DFT results

* Ag3Hg2Al3Te8 [P-4]: r2SCAN+rVV10 magnetic moment 0.00 μB/atom
* Sc$_2$Sn$_2$Ta$_2$N$_3$ [P-3m1]: DFT-r2SCAN magnetic moment 0.00 μB/atom
* Fe$_3$SnGe$_2$ [P6/mmm]: DFT-PBEsol cell volume per atom 14.6 Å3/atom
* Ca$_2$CuO$_2$Br$_2$ [P4/mnc]: r2SCAN+U+rVV10 maximum local magnetic moment 0.59 Bohr magnetons, magnetisation μ$_{0M}$ 0.00 T, energy of the lowest non-ferromagnetic order relative to the ferromagnetic state -182 meV per magnetic atom
* K$_{15}$Sc$_7$Ir$_8$O$_{30}$ [C2/m]: the study of doping limits (r2SCAN, against HSE06's band edges) E$_F$ − E$_V$ at the p-type doping limit -1.17 eV, E$_{CBM}$ − E$_{pin}$ for n-type doping 3.24 eV
* BiSe [R-3m], (0001) surface: r2SCAN+D4 WF 4.92 eV
* Ra2Fe2GeO7 [P21]: r2SCAN+U heat of formation -2.29 eV atom⁻¹
* trirutile Ta$_2$VO$_6$: PBE0 computed VBM–CBM gap 2.36 eV